## interstitial H near the interface of nitrided SiO2 on 4H-SiC(11-20), 3.8 Å into the 4H-SiC from interface 2, bonded to 1 C + 1 Si at charge +1, bonded to 3 Si at charge -1
TASK results
remark: one site in one model; the same calculation in HSE06 missed its lab check
ε(+1/-1) − E_VBM, 4H-SiC: 1.48 eV